When the (130) surface of Ca3As4 (Fdd2) (ending in 2 As over 3 Ca, from the bulk band edges) is calculated with r²SCAN+rVV10, the ionization energy is 4.20 eV.
We ran HSE06 on the monoclinic RbV3O8(010) surface (P21/m) (outermost layer O (out of VO), subsurface V (out of VO), O, O, RbVO2, O, O and VO, from the bulk band edges) and found that its ionization energy is 8.67 eV.
When the (10-14) surface of LaAu3F12 (R-3c) (ending in F (out of AuF2) over F, AuF (out of AuF2) and F, from the bulk band edges) is calculated with HSE06, the ionization energy is 9.69 eV.
We ran r2SCAN on the monoclinic LaAu2(SO4)4(10-1) surface (C2/m) (outermost layer 2 O, subsurface 2 O, 2 O and 2 S, from the bulk band edges) and found that its ionization energy is 7.12 eV.
We ran HSE06 on the (110) surface of Ba2TiVO6 (I4/mmm) (ending in TiVO4 over Ba2O2, from the bulk band edges) and found that its ionization energy is 6.90 eV.
We ran HSE06 on the monoclinic C10H18N2O7(010) surface (Pc) (outermost layer H (out of CHO), subsurface O (out of CO), HO (out of H2O), H (out of H2O), CH, C (out of CO), CO (out of CHO) and C, from the bulk band edges) and found that its ionization energy is 7.79 eV.
When the orthorhombic CsTmZnTe3(010) surface (Cmcm) (outermost layer half a plane of Cs, subsurface half a plane of Cs and 2 Te, from the bulk band edges) is calculated with r²SCAN+rVV10 (remark: 4f levels left out), the ionization energy is 2.58 eV.
We ran r2SCAN on the hexagonal Y3MnAlS7(10-10) surface (P63) (outermost layer half a plane of Mn, subsurface S, from the bulk band edges) and found that its ionization energy is 5.01 eV.
When the (001) surface of Cu4In3AlSe8 (P1) (ending in Cu over Se, from the bulk band edges) is calculated with r2SCAN, the ionization energy is 5.09 eV.
When the tetragonal Cd5TeS4(001) surface (I-4m2) (outermost layer half a plane of Cd, subsurface Te, from the bulk band edges) is calculated with r²SCAN+rVV10, the ionization energy is 5.19 eV.
We ran r2SCAN on the trigonal Sc2AlF9(01-11) surface (P-3m1) (outermost layer half a plane of F, subsurface F and Sc2AlF6, from the bulk band edges) and found that its ionization energy is 11.03 eV.
When the tetragonal Ta4Rh5Sb5(110) surface (I-4) (outermost layer half a plane of Sb, subsurface Rh, from the bulk band edges) is calculated with HSE06, the ionization energy is 5.02 eV.